crystal  symmetry  method  result
YMnGeO5  P-1  r²SCAN+U  mean Bader basin volume (Y) 12.4 Å³; mean Bader basin volume (Mn) 8.0 Å³; mean Bader basin volume (Ge) 7.7 Å³; mean Bader basin volume (O) 13.3 Å³
InAg₆Sb  P6̄m2, No. 187  r²SCAN  mean Bader basin volume (Ag) 18.2 Å³; mean Bader basin volume (In) 19.4 Å³; mean Bader basin volume (Sb) 22.9 Å³
Pt₂Nb  Immm, No. 71  r²SCAN  mean Bader basin volume (Nb) 12.3 Å³; mean Bader basin volume (Pt) 17.6 Å³
C₁₈H₁₂ClCu₂N₄O₂  Ama2, No. 40  r²SCAN+rVV10  mean Bader basin volume (Cu) 13.8 Å³; mean Bader basin volume (C) 9.7 Å³; mean Bader basin volume (O) 15.9 Å³; mean Bader basin volume (N) 12.4 Å³; mean Bader basin volume (H) 5.9 Å³; mean Bader basin volume (Cl) 34.5 Å³